bare TiN(100), surface Ti atom (bonded to 5 N, and to N of the adsorbate; 0.3 Å above the adsorbate-free surface's top heavy atom) beside the adsorbed product of the step SiH3* → SiH2* + H* (earlier: SiH3(NiPr2) dissociates at its bond to NiPr2), coverage 0.86 per nm² / r²SCAN ΔSCF on r²SCAN+rVV10 geometries (remark: its lab check passed, but had no case like this; the product may have lower forms) / core-level Ti 2p3/2 binding-energy shift (relative to the substrate's own line): 0.59 eV / initial-state part of the Ti 2p3/2 shift (relative to the substrate's own line): 0.53 eV / final-state (screening) part of the Ti 2p3/2 shift (relative to the substrate's own line): 0.06 eV
amorphous indium gallium oxide with an atomic In:Ga ratio of 2:1, O atom (neighbours Ga at 2.03 Å (which has 6 O), In at 2.06 Å (6 O), In at 2.14 Å (6 O), In at 2.65 Å (6 O)), melt-quench model no. 3, without defects, 1 eV smearing, energy calibration from the experimental ZnO peak position / LAK with a full core hole on r²SCAN geometries (remark: not checked against measurements; a learned potential made the glass) / peak cross-section of the O K-edge absorption (1st of 3 peaks): 0.70 Mb / peak cross-section of the O K-edge absorption (2nd of 3 peaks): 0.81 Mb / peak cross-section of the O K-edge absorption (3rd of 3 peaks): 0.97 Mb
beta-gallium oxide, pair made of a Fe substitutional on Ga and a Zn substitutional on Ga, charge 0, spin 2, on the Ga site with 4 O at a mean 1.84 Å and the Ga site with 6 O at a mean 2.00 Å, about C1 symmetry, nucleus: Ga with 6 O at 1.92 to 2.06 Å, 3.07 Å from the atom with the most spin / DD-PBE0 on HSE06 geometries / quadrupole coupling eQVzz/h of ⁶⁹Ga: 19.1 MHz / net spin on the atom (in its Voronoi cell): 0.005 electrons
vitreous HfSiO4, reaction Si-O + CH3OH → Si-OCH3 + H-O of one molecule with one Si-O bond, bare glass, at a typical 1.66 Å Si–O bond, attacked Si bonded to 4 O, leaving O to 1 Si and 2 Hf at 100° and 101° to the bond / r²SCAN+rVV10 (remark: a learned potential made the glass) / Bader charge of the attacked Si: 3.21 e / Bader charge of the leaving O: -1.45 e
Rh interstitial in a-TiO2, total charge +1, sample mean over the set of cells / PBEsol on r²SCAN geometries (remark: not checked against measurements; a learned potential made the glass) / barrier to migrate 10 Å from its lowest site: 2.05 eV
the reactant complex of the gas-phase insertion Ru(CH3)Cp(CO)2 + SiCl2 → Ru(SiCl2CH3)Cp(CO)2, singlet / ωB97X-D3(BJ) / entropy at 298 K and 1 bar relative to the separated reactants: -173.8 J/(mol K) / total Hirshfeld charge on the first reactant's atoms: 0.26 e
cubic GaSb (gallium antimonide) in F-43m, No. 216, primary knock-on antimony atom, single 13.1 eV recoil event, 4 Ga nearest neighbours, 144-atom supercell at 0 K, initial velocity ~3° from [100] and 52° from the vector to one of those neighbours, aimed to miss the Ga atom 4.7 Å ahead by 2.0 Å / HSE06 on r²SCAN geometries (remark: not checked against measurements; the atoms were still rearranging at a trajectory's end) / energy stored in the relaxed damage: 1.56 eV
tetragonal (P42/nmc) phase of Hf0.5Zr0.5O2 doped with Mg on 6.25% of cation sites, with 3.12% of the O sites vacant for charge compensation, lattice-matched to the polar phase's (111) plane under 0% biaxial strain, own minimum-energy orientation, cation disorder from a single Hf15Zr15Mg2O62 SQS / r²SCAN (remark: the same calculation in r2SCAN+rVV10 missed its lab check; the tetragonal cell is distorted, and is tetragonal only on average) / energy relative to the polar Pca21 film: 8.4 meV per formula unit
clean Si(001)-2×1, band of the scissor of BH2 bonded to Si and Sn (one mode per cell) at the reacting site after the step BH3(g) → BH2* + H* (at the two atoms of one dimer (bare Si and bare Sn)), 2.4 nm² cell / PBEsol (remark: not checked against measurements; the product may have lower forms) / infrared intensity (per cell, field normal to the surface): 7.1 km/mol
As_Ga near the Al2O3/In0.5Ga0.5As(001) interface with As termination of the In0.5Ga0.5As, 5.5 Å into the In0.5Ga0.5As from its upper (001) interface with Al2O3, arsenic-terminated (interface 1) / HSE06 (remark: one site in one model; shallow levels aren't counted) / stable charge with the Fermi level at the VBM of In0.5Ga0.5As: 2 e / stable charge with the Fermi level at the CBM of In0.5Ga0.5As: 0.00 e
amorphous InGaZnO4 surface carrying 6.9 × 10¹⁴ OH/cm², band of the bend of OH bonded to Ga (the higher in wavenumber of 2 such; one mode per cell) at the reacting site before the step O-H* + SiMe3(NMe2) → O-SiMe3* + HNMe2, cell area 1.2 nm² / r²SCAN+rVV10 (remark: such values missed their lab check in r2SCAN+rVV10; one small patch, and a learned potential made the glass) / harmonic wavenumber: 987 cm-1 / harmonic wavenumber with D in place of H: 732 cm-1
perovskite SrTiO3 with 2 Na for Sr and 2 Nb for Ti in 8 formula units, one quasi-random cell, stress-free, space group P1, pseudocubic axes a ≤ b ≤ c, single domain at 0 K and fixed strain / r²SCAN+rVV10 with PBEsol's Born charges and ε∞ (remark: this method missed its lab check; a very soft mode makes the permittivity uncertain along one axis; functionals give different space groups; the cell is polar, so this may be a frozen ferroelectric's response; its force constants are noisier than usual; omits the quantum motion that keeps real SrTiO3 non-polar) / lowest principal static permittivity: 67.9 / middle principal static permittivity: 107 / highest principal static permittivity: 240